First-principles data

Crystal; Space group; Method; Result
YbCN2; Pnma, no. 62; r2SCAN; "average Bader charge of Yb 1.66 e; average Bader charge of C 1.64 e; average Bader charge of N -1.65 e"
Cu6Zn2Ge; P-1; r2SCAN; "electric field gradient (EFG) Vzz at zinc nuclei 1.43 ×10²¹ V/m²; η of the EFG at Zn 0.93; unsigned quadrupole coupling constant (QCC) of Zn 4.21 MHz; max. NQR freq. (Zn) 1.12 MHz; electric field gradient (EFG) Vzz at germanium nuclei 2.67 ×10²¹ V/m²; η of the EFG at Ge 0.14"
RbLiCaBr4; P21/m; r²SCAN+rVV10; "unsigned quadrupole coupling constant (QCC) of Li 0.028 MHz; max. NQR freq. (Li) 0.015 MHz; electric field gradient (EFG) Vzz at calcium nuclei -1.93 ×10²¹ V/m²; η of the EFG at Ca 0.99; unsigned quadrupole coupling constant (QCC) of Ca 1.90 MHz; max. NQR freq. (Ca) 0.364 MHz"
CaPdCu4; P-6m2, no. 187; r2SCAN; "unsigned quadrupole coupling constant (QCC) of Pd 110 MHz; max. NQR freq. (Pd) 32.9 MHz"
Ba2Sb2O5; Pnma, no. 62; r²SCAN shifted to the HSE06 gap; "direct-transition absorption onset at α = 1 × 10⁴ cm⁻¹ 3.56 eV; theoretical absorption threshold measured from the band-gap energy 0.18 eV; direct-transition absorption onset at α = 10 × 10⁴ cm⁻¹ 3.63 eV; α_direct at λ = 589 nm 0.00 per μm; limiting efficiency of a 0.5-micrometre-thick solar cell based on the direct absorption spectrum 1.1 %"
AgCrTe4; P2/m, no. 10; r²SCAN+rVV10; "shear modulus 21.7 GPa; Young's modulus (Y) 54.1 GPa; transverse contraction ratio 0.25; ρ 6.72 g/cm^3; bulk modulus −V(∂P/∂V) 34.6 GPa; Ranganathan–Ostoja-Starzewski anisotropy index 0.82"
TbCu4Au; F-43m, no. 216; r2SCAN; "average Bader charge of Tb 1.58 e; average Bader charge of Cu -0.18 e; average Bader charge of Au -0.85 e"
RhPt3Zn; Cmcm, no. 63; r2SCAN; "imaginary dielectric function ε2 (interband only) at 0.5 eV 111; imaginary dielectric function ε2 (interband only) at 0.75 eV 79; imaginary dielectric function ε2 (interband only) at 1 eV 62; imaginary dielectric function ε2 (interband only) at 1.25 eV 53; imaginary dielectric function ε2 (interband only) at 1.5 eV 43; imaginary dielectric function ε2 (interband only) at 2 eV 32"
Mg2Al3MoS8; R-3m, no. 166; r2SCAN; "hydrostatic pressure coefficient of the energy gap -15.1 meV/GPa; theoretical band-gap deformation potential dE_g/d ln V 1.31 eV; theoretical rate of change of the minimum vertical gap with the natural logarithm of volume 1.50 eV; d ln μ/d ln V of the magnetic moment μ 0.18; bulk modulus −V(∂P/∂V) 86.9 GPa"
NaAgNpCl6; P-31c, no. 163; r²SCAN+U; "electric field gradient (EFG) Vzz at chlorine nuclei 6.62 ×10²¹ V/m²; η of the EFG at Cl 0.72; unsigned quadrupole coupling constant (QCC) of Cl 13.1 MHz; max. NQR freq. (Cl) 7.08 MHz"
MnFeSi4; P4/mmm; r2SCAN; "average Bader charge of Mn -0.14 e; average Bader charge of Fe -0.52 e; average Bader charge of Si 0.17 e"
Cs2Cu2Sb2Se5; P-1, no. 2; r²SCAN+rVV10; "shear modulus 10.7 GPa; Young's modulus (Y) 27.7 GPa; transverse contraction ratio 0.30; ρ 5.16 g/cm^3; bulk modulus −V(∂P/∂V) 21.6 GPa; Ranganathan–Ostoja-Starzewski anisotropy index 0.97"